First-principles data

| crystal | symmetry | case | method | remark | surface energy per unit area [J/m2] |
|---|---|---|---|---|---|
| WC-type vanadium nitride | P-6m2 | (21-31) surface plane | r²SCAN | - | 3.5 |
| SnONH | R3m | (01-15) surface | r2SCAN+rVV10 | may be polar | 1.1 |
| ruthenium disulfide (RuS2) | Pbca | (010) surface plane | r²SCAN | - | 1.1 |
| Ti2CO | R-3m | (0001) surface plane | r²SCAN | - | 1.7 |
| Li2Cd3GeTe3Se2S | Cm | (110) surface plane | r2SCAN+rVV10 | - | 0.3 |
| Ni8Pt | I4/mmm | (101) surface | r²SCAN | - | 2.4 |
| SrBe2B | C2/m | (010) surface | r2SCAN+rVV10 | - | 0.6 |
| Cs4Te3S3 | P21 | (20-1) surface plane | r2SCAN+rVV10 | - | 0.3 |
| ScSbTe3 | C2/c | (22-1) surface | r2SCAN+rVV10 | - | 0.4 |
| LiY2AlB8 | Amm2 | (122) surface | r²SCAN | - | 2.0 |
| (S4)(S6)(As4O6)2 | Cm | (20-3) surface plane | r2SCAN+rVV10 | - | 0.1 |
| Sc2PdGa8 | P4/mmm | (101) surface plane | r²SCAN | - | 1.0 |